First-principles data

A7 antimony by r²SCAN+rVV10 -> theoretical density 6.57 g/cm³, energy above the convex hull of competing phases 0 meV per atom, cohesive energy 2.77 eV per atom, total density of states (TDOS) at EF 0.07 per eV per atom [lab value: density 6.7 g/cm³ (antimony, A7 (arsenic type)), cohesive energy 265 kJ/mol (0 K)]
Cd2OTe (space group I-42d) by r²SCAN -> V/N 24 Å³/atom